lutetium indium gallium nitride (Lu$_3$InGaN$_5$) [Imm2, No. 44]
functional: DFT (r2SCAN)
average electron effective mass: 0.58 m_0

Hg$_2$MgZn$_3$S$_4$Se$_2$ [Pm, No. 6]
functional: mBJ
average electron effective mass: 0.20 m_0

SrCoO$_6$Cl [P312, No. 149]
functional: DFT (PBEsol)
remark: doubtful
average electron effective mass: 1.82 m_0

lead magnesium tin telluride (Pb$_2$MgSnTe$_4$) [P4mm, No. 99]
functional: hybrid DFT (HSE06)
remark: doubtful
average electron effective mass: 0.29 m_0

potassium lithium tin selenide (K$_2$Li$_2$SnSe$_4$) [C2/m, No. 12]
functional: HSE12
average electron effective mass: 0.23 m_0

ordered LiMg$_{0.5}$Zn$_{0.5}$N [R3m, No. 160]
functional: DFT (r2SCAN)
average electron effective mass: 0.22 m_0

BeAg2I3Br [No. 8]
functional: DFT (r2SCAN)
average electron effective mass: 0.28 m_0

AuH$_4$WNS$_4$ [I-4, No. 82]
functional: r2SCAN+D3(BJ)
average electron effective mass: 2.40 m_0

Ba2O2Te [C2/m]
functional: DFT (r2SCAN)
average electron effective mass: 0.44 m_0

InAlGa2As2Sb2 [Pm]
functional: hybrid DFT (HSE06)
average electron effective mass: 0.08 m_0

Ga2Al2BiSb3 [C2]
functional: DFT (r2SCAN)
average electron effective mass: 0.04 m_0

ordered Na$_{0.5}$Li$_{0.5}$AgSrS$_2$ [Cm, No. 8]
functional: DFT (r2SCAN)
average electron effective mass: 0.25 m_0

K$_2$CdCl$_2$Br$_2$ [I4/mmm, No. 139]
functional: DFT (PBEsol)
average electron effective mass: 0.44 m_0

BaSnSSe [Pmm2, No. 25]
functional: DFT (r2SCAN)
average electron effective mass: 0.48 m_0

RbKZnO2 [I4mm]
functional: revTPSS
average electron effective mass: 0.58 m_0

HfPt$_3$S$_3$Se$_5$ [Pm, No. 6]
functional: HSE06+D3(BJ)
average electron effective mass: 0.38 m_0